DFT results

* normal spinel MgAl2O4, As interstitial defect: DFT-r2SCAN (remark: the spin is unsure; a lower state may be missing) m_loc(As), q = +2, PAW-sphere projection 0.38 Bohr magnetons, m_loc(As), q = 0, PAW-sphere projection 0.37 Bohr magnetons